DFT results

hybrid DFT (HSE06) gives a 2D sheet of PtS2 an IP of 7.0 eV.
DFT (PBEsol) gives Mg5ZnS6 in C2/m (-1% uniaxial strain along [100]) a volume of 17 A^3/atom.
SevenNet-0 (machine-learned potential) predicts that PbCaNb2O6 in P4/mmm has a formation enthalpy of -2.3 eV atom⁻¹.
DFT (PBE) predicts that Sc2InGaO6 in R3 ((10-10) plane strained biaxially by -2.25%, remaining dimensions unchanged) has a mean distance to the closest neighbouring atom of 2.005 Å, a min. Ga–1NN distance of 1.945 Å and a longest Ga–X distance (X = first-shell neighbor) of 2.099 Å.
DFT (r2SCAN) gives Co5Ge2Si3 in C2/m a DOS near E_F (about ±0.2 eV) of 0.335 states/eV per atom, a near-E_F spin polarization of -3.66 % and a largest atomic spin magnetic moment of 0.926 μ_B.
PBE+U gives Sr3FeO4F in I4/mcm a formation enthalpy of -2.9 eV atom⁻¹.
PBE+D3(BJ) predicts that WMo3S7Te in P3m1 (-1% biaxial strain in the (0001) plane) has a perpendicular strain ε_⊥ along the (0001) normal of 0.355 %.
DFT-LDA predicts that Pb4Ti2Sb2O13 in Imm2 (+1.5% biaxial strain parallel to (100)) (remark: doubtful) has a direction-averaged hole mass m_h (harmonic mean) of 0.997 m_0.
PET-MAD-S 1.6 (machine-learned potential) gives NbP in I41md a lowest optical phonon frequency at Γ (imaginary shown as negative) of 177.3 1/cm.
DFT (PBEsol) gives NbSi7C4Ge4 in P3m1 a DOS near E_F (about ±0.4 eV) of 0.320 states/eV per atom.
HSE03 predicts that a 2D sheet of W3Se4 (remark: doubtful: this k-mesh is coarse for a metal) has a work function Φ of 4.6 eV.
DFT (PBE) gives GaAlAsSb in R3m a volume of 27 A^3/atom.
MS2 predicts that NaLiBi2Hf4O12 in Pm (remark: doubtful: it includes the strain energy of another functional's geometry) has a formation enthalpy of -2.7 eV atom⁻¹.
DFT-LDA gives TiSSe in R3m a formation enthalpy of -1.2 eV atom⁻¹.
Measurements on CsO3Cl (R3m) find a formation enthalpy of -395.8 kJ/mol (single crystal, 298 K). DFT (r2SCAN) predicts that CsO3Cl in Pnma (remark: doubtful: it includes the strain energy of another functional's geometry) has a formation enthalpy of -0.8 eV atom⁻¹.
GFN1-xTB (tight binding) gives In4AsN3 in P-43m a volume of 19 A^3/atom.
DFT (r2SCAN) gives Hg2AsBr in R-3m a volume of 26 A^3/atom.
GFN1-xTB (tight binding) gives a 2D sheet of MoSe2 (uniaxial strain of +1.2% in the sheet plane, transverse to the shortest primitive vector) a lowest optical phonon frequency at Γ (imaginary shown as negative) of 138.2 1/cm.
PET-OMat-S (machine-learned potential) gives Mn3Cu3Sn2 in P4mm (remark: without LO-TO splitting) a highest-frequency Γ mode without LO–TO splitting of 249 1/cm.
In the lab, unstrained SiC (2H, P63mc) shows a band gap of 3.2 eV. PBE0@PBE gives wurtzite SiC (-0.75% biaxial strain parallel to (0001)) a theoretical band-gap energy of 3.7 eV.
DFT (PBEsol) predicts that Mg2ZnO3 in C2/m (-3% biaxial strain in the (010) plane) has a volume of 9 A^3/atom.
r²SCAN+D3(BJ) predicts that WMo3S6Te2 in Imm2 (+1.5% biaxial strain parallel to (010)) has a volume of 20 A^3/atom.
HSE06@PBE predicts that InAl5P2As4 in Pmm2 ((010) plane strained biaxially by +2.4%, remaining dimensions unchanged) has a theoretical band-gap energy of 1.9 eV.
DFT (PBE) predicts that Ti5Nb in Pmmm has a lattice parameter along the a axis of 2.948 Å, a cell parameter along the b axis of 3.960 Å, a c lattice constant of 8.955 Å, a mass density of 5.277 g/cm3, a mean distance to the closest neighbouring atom of 2.877 Å and a min. Ti–1NN distance of 2.860 Å.